Simulation summary

- diamond cubic Si in Fd-3m, interstitial W, in its lowest form at each charge: r²SCAN lowest principal value of the elastic dipole (positive if it expands the crystal) (charge +1, Fermi level at the valence band top) 2.6 eV, middle principal value of the elastic dipole (positive if it expands the crystal) (charge +1, Fermi level at the valence band top) 2.9 eV, highest principal value of the elastic dipole (positive if it expands the crystal) (charge +1, Fermi level at the valence band top) 2.9 eV
- ferroelectric orthorhombic HfO₂, oxygen–hafnium divacancy (V_O–V_Hf), lowest-energy configuration for each charge state: DD-r²SCAN (remark: not checked against measurements) lowest principal value of the elastic dipole (positive if it expands the crystal) (charge -2, Fermi level at the valence band top) 2.2 eV, middle principal value of the elastic dipole (positive if it expands the crystal) (charge -2, Fermi level at the valence band top) 8.5 eV, highest principal value of the elastic dipole (positive if it expands the crystal) (charge -2, Fermi level at the valence band top) 15.7 eV